Calculations on Cr2Na3Te6Ti in C2/m, no. 12 with r2SCAN+rVV10 yield a magnetization of 0.26 T.